First-principles data

compound; case; functional; remark; result
β-Si3N4; C-H pair (C_Si–H_i), charge +1, C1 symmetry, atom: the defect's H, with 1 N as neighbours; r2SCAN; -; "on-site force constant along the stiffest axis (all other atoms fixed) 45.4 eV/Å²; on-site force constant along the intermediate principal axis (all other atoms fixed) 4.67 eV/Å²; on-site IFC (softest axis, other atoms fixed) 0.87 eV/Å²; harmonic zero-point energy difference (H minus D) 89 meV"
reaction Co(acac)3(g) + 2 SiHCl3(g) + 13/2 H2(g) → CoSi2(s) + 2 CH2CO(g) + 5 C2H4(g) + CO(g) + 6 HCl(g) + 3 H2O(g); acac: acetylacetonate; optB88-vdW//rev-vdW-DF2; this method missed its lab check, putting depositions too far uphill; "electronic energy change of the reaction, ΔE 9.98 eV; ΔG_rxn (200 °C, each gas at 1 bar) 3.67 eV; ΔG_rxn (300 °C, each gas at 1 bar) 2.35 eV; ΔG_rxn (400 °C, each gas at 1 bar) 1.06 eV"